compound & symmetry & case & functional & remark & net magnetic moment μ [μB per atom] \\
\hline
GdC$_{2}$ & C2/c & - & PBEsol+U & - & 2.35 \\
PtRhFeV & Pmmm & pressure: 3 GPa & LAK & doubtful & 0.43 \\
In$_{2}$CoSc$_{3}$ & P4/mmm & pressure: 5 GPa & DFT-r2SCAN & - & 0.07 \\
InFe$_{2}$Si & P4/mmm & magnetic ordering: ferromagnetic & DFT-r2SCAN & doubtful: it relaxed to a cell whose proportions differ from the given one's by over 8% & 0.94 \\
NbTiO$_{4}$ & I$\bar{4}$m2 & [100], [001] shear strain component = +4.5% & DFT (LDA) & - & 0.00 \\
Cu$_{6}$Ni$_{6}$Ag$_{2}$Co & Fmm2 & pressure: 4 GPa & OFR2 & - & 0.31 \\
L12 Pd$_{3}$V & - & -0.5% (001) biaxial strain & WC & - & 0.31 \\
CrLiCs$_{2}$H$_{6}$ & P$\bar{3}$m1 & ferromagnetic (10$\bar{1}$0) planes stacked antiferromagnetically & vdW-DF2 & - & 0.00 \\
NiPt$_{2}$Co & P4/mmm & - & DFT (LDA) & - & 0.77 \\
Al$_{4}$Fe$_{5}$Ge & P4/mmm & - & DFT-HSE06 & doubtful: the cell isn't fully relaxed & 0.69 \\
FeMo$_{2}$B$_{2}$ & P4/mbm & (110) biaxial strain, ε$_{∥}$ = +2.4%, ε$_{⊥}$ = 0 & WC & - & 0.39 \\
MnNi$_{3}$La$_{2}$Si$_{4}$ & P$\bar{4}$m2 & - & MS-B86bl & - & 0.29 \\
PtCo$_{3}$N & P$\bar{4}$m2 & - & optB88-vdW & not the ground state & 0.00 \\
Co5Pd & P-3m1 & - & DFT-r2SCAN & - & 1.59 \\
GaCoSrO$_{6}$ & P312 & constrained to the SrIrGaO$_{6}$ lattice & OFR2 & - & 0.44 \\
UNa$_{2}$O$_{3}$ & C2/m & - & PBEsol+U & - & 0.33 \\
hexagonal Gd$_{2}$O$_{3}$ & - & (11$\bar{2}$0) biaxial strain, ε$_{∥}$ = +1.6%, ε$_{⊥}$ = 0 & DFT-HSE06 & - & 2.80 \\
TiCoNiAl & F-43m & - & optB86b-vdW & doubtful & 0.18 \\
C$_{10}$H$_{24}$N$_{2}$NiO$_{6}$ & C2 & pressure: 4 GPa & HISS & - & 0.05 \\
CrCa$_{2}$O$_{3}$Br & P4/nmm & - & LDA+U & not the ground state & 0.43 \\
Ir$_{3}$Ag$_{3}$Co$_{2}$ & Amm2 & constrained to the Co$_{2}$Ag$_{3}$Cu$_{3}$ lattice & DFT-HSE06 & - & 0.88 \\
Lu2CrAlO6 & P4/mmm & - & DFT-r2SCAN & not the ground state & 0.30 \\
Cs$_2$MoI$_6$ & P$\bar{3}$m1 & on the lattice of Cs2UI6 & M06-SX & - & 0.22 \\
AlRuBi$_{2}$O$_{6}$ & R$\bar{3}$m & constrained to the Bi$_{2}$RuFeO$_{6}$ lattice & rSCAN & - & 0.10 \\
AlCu$_{4}$Co$_{2}$ & C2/m & -1% (001) biaxial strain & DFT-PBEsol & - & 0.22 \\
Ni$_{6}$FeW & P4/mmm & - & DFT-r2SCAN & - & 0.69 \\
CoZnS$_{2}$ & P$\bar{4}$m2 & constrained to the ZnCoSe$_{2}$ lattice & DFT (LDA) & - & 0.00 \\
Ni$_{2}$Pt$_{5}$Co$_{2}$Pd & P2/m & [100] axis strained uniaxially by -2% & LDA+SOC & - & 0.61 \\
PdCr$_{2}$Te$_{6}$ & P$\bar{3}$1m & pressure: 8 GPa & WC & - & 0.54 \\
Ta$_{2}$NiCl$_{12}$ & P$\bar{1}$ & [100] axis strained uniaxially by -3.6% & PBEsol+SOC & - & 0.13 \\
GaCoRuTa & F$\bar{4}$3m & - & DFT-HSE06 & - & 0.25 \\
AlCr$_{2}$LaO$_{6}$ & R3 & - & HSEsol & not the ground state & 0.60 \\